1. monoclinic NaLa6Hf10Se6S20 (C2/m, #12): r2SCAN meta-GGA calculated density 6.09 g/cm³, energy above the convex hull of competing phases 0 meV atom⁻¹, crystal binding energy relative to isolated atoms 5.78 eV/atom, total DOS at the Fermi energy 0.29 per eV per atom
2. Y4O3(O2)3 (P2/m): r²SCAN+rVV10 calculated density 4.98 g/cm³, crystal binding energy relative to isolated atoms 6.27 eV/atom
3. tetragonal cesium gold oxide CsAuO (I4/mmm, #139): r2SCAN meta-GGA calculated density 7.09 g/cm³, crystal binding energy relative to isolated atoms 3.26 eV/atom; vs experiment: CsAuO (tetragonal, KAgO type, I-4): density = 7.26 g/cm³ (directly measured density)
4. monoclinic Mn3O2(TeO3)2 (C2/m, #12): r²SCAN+U+rVV10 calculated density 5.12 g/cm³, energy above the convex hull of competing phases 53 meV atom⁻¹
5. monoclinic calcium telluride CaTe3 (C2/m, #12): r²SCAN+rVV10 calculated density 5.07 g/cm³, crystal binding energy relative to isolated atoms 3.24 eV/atom, total DOS at the Fermi energy 0.09 per eV per atom
6. monoclinic Na3Cu26 intermetallic (P21/m, #11): r²SCAN+rVV10 calculated density 7.24 g/cm³, energy above the convex hull of competing phases 34 meV atom⁻¹, crystal binding energy relative to isolated atoms 3.79 eV/atom, total DOS at the Fermi energy 0.29 per eV per atom
7. triclinic BaHf6Ta2Sb4S24 (P1, #1): r2SCAN meta-GGA calculated density 4.94 g/cm³, energy above the convex hull of competing phases 28 meV atom⁻¹, crystal binding energy relative to isolated atoms 4.99 eV/atom
8. trigonal Zn4GeTe5 (P3m1, #156): r²SCAN+rVV10 calculated density 5.75 g/cm³, energy above the convex hull of competing phases 28 meV atom⁻¹, crystal binding energy relative to isolated atoms 2.74 eV/atom
9. rhombohedral YSiTe3 (R-3, #148): r²SCAN+rVV10 calculated density 5.01 g/cm³, energy above the convex hull of competing phases 6 meV atom⁻¹, crystal binding energy relative to isolated atoms 4.24 eV/atom
10. TiTaAuN (P63mc): r2SCAN meta-GGA calculated density 13.18 g/cm³, energy above the convex hull of competing phases 115 meV atom⁻¹, crystal binding energy relative to isolated atoms 6.16 eV/atom, total DOS at the Fermi energy 0.54 per eV per atom
11. orthorhombic Li3Ga3As4O12 (P21212, #18): r2SCAN meta-GGA calculated density 3.71 g/cm³, energy above the convex hull of competing phases -3 meV atom⁻¹, crystal binding energy relative to isolated atoms 4.49 eV/atom
12. rhombohedral potassium magnesium chloride K4MgCl6 (R-3c, #167): r²SCAN+rVV10 calculated density 2.19 g/cm³, energy above the convex hull of competing phases -6 meV atom⁻¹, crystal binding energy relative to isolated atoms 3.51 eV/atom
13. triclinic Cu11MgHg6Sn5BTe24 (P1, #1): HSEsol calculated density 6.70 g/cm³
14. tetragonal barium iron antimonide BaFeSb2 (I4/mmm, #139): r2SCAN meta-GGA calculated density 6.12 g/cm³, crystal binding energy relative to isolated atoms 3.53 eV/atom, total DOS at the Fermi energy 0.083 per eV per atom
15. trigonal BaLa11 intermetallic (P-3m1, #164): r²SCAN+rVV10 calculated density 5.97 g/cm³, energy above the convex hull of competing phases 10 meV atom⁻¹, crystal binding energy relative to isolated atoms 4.06 eV/atom, total DOS at the Fermi energy 0.96 per eV per atom
16. orthorhombic strontium technetium oxide SrTcO3 (Pnma, #62): r2SCAN meta-GGA calculated density 6.27 g/cm³, energy above the convex hull of competing phases -61 meV atom⁻¹, crystal binding energy relative to isolated atoms 5.74 eV/atom
17. orthorhombic Zr2ON2 (Fddd, #70): r2SCAN meta-GGA calculated density 5.36 g/cm³, energy above the convex hull of competing phases 185 meV atom⁻¹, crystal binding energy relative to isolated atoms 6.98 eV/atom
18. hexagonal strontium oxide (P63/mmc, #194): r2SCAN meta-GGA calculated density 5.02 g/cm³, energy above the convex hull of competing phases 25 meV atom⁻¹, crystal binding energy relative to isolated atoms 5.27 eV/atom; vs experiment: SrO (Fm-3m): cohesive energy = 240.9 kcal/mol (experimental atomization energy per formula unit); SrO (cubic, Fm-3m): density = 4.99 g/cm³ (single crystal, 300 K)
19. Ni2AsTe (P-6m2): r2SCAN meta-GGA calculated density 8.20 g/cm³, energy above the convex hull of competing phases 87 meV atom⁻¹, crystal binding energy relative to isolated atoms 3.80 eV/atom, total DOS at the Fermi energy 0.61 per eV per atom
20. monoclinic Na3Lu2In(P2S6)3 (C2, #5), treated as non-magnetic: r²SCAN+rVV10 calculated density 3.15 g/cm³, crystal binding energy relative to isolated atoms 3.96 eV/atom
21. LiY2Rh2 (P4/mbm): DFT (PBEsol) calculated density 6.47 g/cm³, energy above the convex hull of competing phases 106 meV atom⁻¹, total DOS at the Fermi energy 0.71 per eV per atom
22. orthorhombic NiPd4Pt8Al intermetallic (Amm2, #38): r2SCAN meta-GGA calculated density 16.65 g/cm³, energy above the convex hull of competing phases 28 meV atom⁻¹, crystal binding energy relative to isolated atoms 5.24 eV/atom, total DOS at the Fermi energy 1.03 per eV per atom
23. cubic thallium bismuth sulfide (Fd-3m, #227): r2SCAN meta-GGA calculated density 7.34 g/cm³, energy above the convex hull of competing phases 19 meV atom⁻¹, crystal binding energy relative to isolated atoms 3.04 eV/atom
24. monoclinic iron indium vanadium oxide FeInV2O8 (C2/m, #12): r²SCAN+U calculated density 4.26 g/cm³, energy above the convex hull of competing phases 28 meV atom⁻¹